monoclinic magnesium cadmium chloride Mg2CdCl6 [C2/m, monoclinic] was studied in r²SCAN+rVV10, where its computed Eg^dir equals 4.97 eV.